Calculated properties

Zr3In3Al2 (P-62m) by SevenNet-l3i5 (machine-learned potential) (remark: doubtful: it relaxed to a cell whose proportions differ from the given one's by over 8%) → bulk modulus 90 GPa
monoclinic Sn5S2Te3 (#8) by PET-OMat-S (machine-learned potential) → bulk modulus 31 GPa